Calculated properties

formula & system & theory & remark & ΔH_rxn at 298 K [kJ mol⁻¹] \\
\hline
gas-phase reaction Si(CH3)3(NHSi(CH3)3) + SiH(OSiH3)3 → SiH(CH3)3 + Si(CH3)3(NHSi(OSiH3)3) & second reactant: a molecular model of a hydride; surface modeled: silica & PBE0-D3(BJ)//ωB97X-D3(BJ) & not checked against measurements & -25.0 \\